DFT results

Compound, Symmetry, Theory, Calculated E_g (direct) [eV]
CsCeCr2O8, C2/m, DFT-HSE06, 1.92